DFT results

r2SCAN predicts that BiGaO3 in Pc has a static dielectric constant of 15.9.

Boltzmann equation in PET-MAD, on a structure that the potential relaxed and DFT didn't gives Rb2SnSb2 in Ibam (temperature: 300) a share of the lattice thermal conductivity that is tunnelling between modes at 300 K by the Boltzmann equation in a learned potential of 9 %, a share of the heat-carrying phonons' scattering that is by four-phonon collisions at 300 K by the Boltzmann equation in a learned potential of 15 % and a free path beyond which half of the heat is carried at 300 K by the Boltzmann equation in a learned potential of 16.3 nm.

HSE06 gives CsY(CO3)2 in R-3m an electronic permittivity of 2.48, a lowest optical vibration at Γ of 38 cm⁻¹ and a highest vibration at Γ, with the longitudinal shift of 1611 cm⁻¹.

r2SCAN gives YHgPb in I4/mmm a density of 10.31 g/cm³, a cohesive energy of 2.93 eV/atom and a states at Fermi level of 0.344 per eV per atom.